{"compound": "SiAs4Se8", "space_group": "P-4", "method": "r2SCAN+rVV10", "mass density [g/cm3]": 4.43, "signed distance to the hull of all other phases (positive above) [meV atom⁻¹]": 40, "cohesive energy per atom [eV per atom]": 3.16}
{"compound": "R-niobium pentoxide", "space_group": "C2/m", "system": "(111) slab", "method": "r²SCAN", "surface energy per unit area [J m-2]": 0.81}
{"compound": "Mg4HgS5", "space_group": "R3m", "system": "(11-26) slab", "method": "r2SCAN+rVV10", "remark": "perhaps lowered by a distortion", "surface energy per unit area [J m-2]": 0.88}
{"compound": "erbium stannate", "space_group": "Fd-3m", "method": "HSE06 with spin-orbit coupling where it matters, at 300 K", "remark": "without spin-orbit coupling", "conduction-band DOS effective mass from HSE06 [mₑ]": 0.34}
{"compound": "CuRh2O4", "space_group": "I41/amd", "method": "r²SCAN", "E_f [eV per atom]": -0.86}
{"compound": "Ta11PtSi24", "space_group": "C2", "method": "r²SCAN", "magnetic moment [μB per atom]": 0.00}
{"compound": "Sr2LaTa3O11", "space_group": "Immm", "method": "HSE06", "calculated E_g^dir [eV]": 4.72, "mass density [g/cm3]": 7.04, "signed distance to the hull of all other phases (positive above) [meV atom⁻¹]": 19}
{"compound": "Sc5Si4", "space_group": "Pnma", "system": "(101) slab", "method": "r²SCAN", "work function Φ [eV]": 3.69}
{"compound": "Sn5Te6", "space_group": "R-3m", "system": "(0001) slab", "method": "r²SCAN", "surface energy per unit area [J m-2]": 0.06}
{"compound": "InAlN2", "space_group": "Pna21", "method": "HSE06", "calculated E_g^dir [eV]": 2.82, "calculated band gap with SOC [eV]": 2.81, "mass density [g/cm3]": 5.58, "signed distance to the hull of all other phases (positive above) [meV atom⁻¹]": 53, "expt.": "Al0.5In0.5N (alloy, wurtzite, P63mc): optical gap = 2.56 eV (film, sputtered on sapphire, degenerate n-type 10^20-10^21 cm-3, Burstein-Moss shifted)"}
{"compound": "melilite-type Ba2MnGe2O7", "method": "r²SCAN", "maximum on-site magnetic moment [μ_B]": 4.01, "magnetic polarization J [T]": 0.00, "magnetic energy difference ΔE = E_other − E_FM (lowest-energy other order) [meV per magnetic atom]": -4}
{"compound": "TiSn2O6", "space_group": "P42/mnm", "method": "DD-r2SCANH with spin-orbit coupling", "calculated band-gap energy [eV]": 4.21}
{"compound": "Mn3Co4Ge", "space_group": "I4/mmm", "system": "(105) slab", "method": "RPBE", "work function Φ [eV]": 4.06}
{"compound": "ScGaO3", "space_group": "Pnma", "method": "HSE06", "calculated band-gap energy [eV]": 6.22}
{"compound": "CrRh3", "space_group": "Pm-3m", "system": "V(Cr)^{×} defect, at the Cr-rich extreme", "method": "r²SCAN", "defect formation energy [eV]": 2.35}
{"compound": "Hf4ZrC4", "space_group": "C2/m", "system": "(001) slab, slab: large", "method": "r²SCAN", "r2SCAN-calculated fluorine adsorption energy ΔE_F [eV]": -3.439}
{"compound": "TiMo4", "space_group": "R-3m", "method": "r²SCAN", "magnetic moment [μB per atom]": 0.00}
{"compound": "BiCu2O4", "space_group": "I41/a", "system": "(211) slab", "method": "r2SCAN+rVV10", "remark": "may be polar", "surface energy per unit area [J m-2]": 1.07}
{"compound": "PtO", "space_group": "P42/mmc", "system": "(001) surface", "method": "r²SCAN", "work function Φ [eV]": 5.73}
{"compound": "chalcopyrite zinc tin phosphide", "method": "HSE06 with spin-orbit coupling where it matters, at 300 K", "density of states effective mass of holes calculated with the HSE06 hybrid functional [mₑ]": 0.75}
{"compound": "Zr4ZnGa3", "space_group": "Pmm2", "system": "(001) slab", "method": "the study of adsorption in HSE06 (starting from r2SCAN's structures)", "E_ads(N) from HSE06 [eV]": -1.92}
{"compound": "Rh3SnB", "space_group": "P4/mbm", "method": "r2SCAN, Reuss's bound at 300 K", "Reuss bulk modulus K_R at 300 K (r2SCAN) [GPa]": 206.3}
{"compound": "Hf3TiN2", "space_group": "Pm", "method": "r²SCAN", "average volume per atom [Å³/atom]": 14.6}
{"compound": "Sc3Cu2Ga", "space_group": "P-3m1", "method": "r2SCAN+rVV10", "mass density [g/cm3]": 5.27, "signed distance to the hull of all other phases (positive above) [meV atom⁻¹]": 6, "cohesive energy per atom [eV per atom]": 4.41, "electronic density of states at the Fermi level N(E_F) [per eV per atom]": 0.67}